Simulation summary

Ti<sub>4</sub>AlCN<sub>2</sub> in P6<sub>3</sub>/mmc, #194 was studied in r2SCAN, where its lattice constant a equals 3.004 Å and its lattice constant c equals 23.44 Å.
The point defect Ga<sub>Sn</sub> (site 1 of 2) in ZrSnS<sub>4</sub> in P1, #1 (1 in 4) was studied in r2SCAN+D3(BJ), where its lattice constant a equals 3.627 Å, its lattice constant b equals 6.442 Å, its lattice constant c equals 12.18 Å, its mean distance from the doped site to its 6 nearest neighbours equals 2.554 Å and its change in volume per atom equals -2.447 %.
Within r2SCAN, La<sub>2</sub>Pd<sub>3</sub>IrSn<sub>4</sub> in C222, #21 is found to have a lattice constant a of 6.452 Å, a lattice constant b of 6.459 Å and a lattice constant c of 10.81 Å.
Within r2SCAN, Li substituting for Hg (site 4 of 4) in Hg7STe6 in I-4m2 (1 in 14) is found to have a lattice constant a of 4.550 Å, a lattice constant c of 45.34 Å, a mean distance from the doped site to its 4 nearest neighbours of 2.734 Å and a change in volume per atom of -1.524 %.
Within PBEsol, S substituting for O (site 3 of 3) in KLaTi2O6 in Amm2 (1 in 24) is found to have a lattice constant a of 8.044 Å, a lattice constant b of 5.497 Å, a lattice constant c of 5.511 Å, a mean distance from the doped site to its 2 nearest neighbours of 2.318 Å and a change in volume per atom of 3.527 %.
Within r2SCAN, CaLaIrCu in Amm2, #38 is found to have a lattice constant a of 4.124 Å, a lattice constant b of 4.081 Å, a lattice constant c of 11.18 Å, a density of 7.676 g/cm³, a mean distance to the nearest neighbour of 2.795 Å and a shortest distance between two atoms of 2.586 Å.
Within r2SCAN, Sn<sub>3</sub>Si<sub>3</sub>CGe<sub>5</sub> in Cm, #8 is found to have a lattice constant a of 13.21 Å, a lattice constant b of 3.994 Å and a lattice constant c of 11.31 Å.
Within r2SCAN, the point defect Zr<sub>Ta</sub> in TaRu<sub>3</sub>Al<sub>2</sub> in P4/mmm, #123 (1 in 4) is found to have a lattice constant a of 3.081 Å, a lattice constant c of 9.035 Å, a mean distance from the doped site to its 8 nearest neighbours of 2.702 Å and a change in volume per atom of 0.820 %.
The point defect Fe<sub>Co</sub> (next to 12 Co) in RuRh<sub>2</sub>Co<sub>2</sub> in P3m1, #156 (25% Fe) was studied in r2SCAN, where its lattice constant a equals 2.669 Å, its lattice constant c equals 20.81 Å, its mean distance from the doped site to its 12 nearest neighbours equals 2.560 Å and its change in volume per atom equals 1.089 %.
HfZr2S3Se3 in R3 was studied in HSE06+D3, where its lattice constant a equals 6.413 Å, its lattice constant c equals 18.54 Å, its density equals 5.235 g/cm³, its mean distance to the nearest neighbour equals 2.580 Å and its mean spacing of the layers equals 6.181 Å.
Within HSE06, Lu2Si2O7 in P21/c is found to have a lattice constant a of 4.709 Å, a lattice constant b of 10.66 Å and a lattice constant c of 5.511 Å.
Within r2SCAN, the point defect Zr<sub>Ca</sub> in scheelite CaWO<sub>4</sub> (12.5% Zr) is found to have a lattice constant a of 5.199 Å, a lattice constant c of 11.22 Å, a mean distance from the doped site to its 8 nearest neighbours of 2.229 Å and a change in volume per atom of -2.723 %.